Calculated properties

Compound; Case; Method; Remark; Quadrupole coupling C_Q of ⁷¹Ga [MHz]
low-density amorphous InGaZnO₄ (4.75 g/cm³); Ga atom (bonded to 4 O at 1.83 to 1.91 Å), defect-free, quenched sample 7; LAK on r²SCAN geometries; "such values missed their lab check; a learned potential made the glass"; 18.0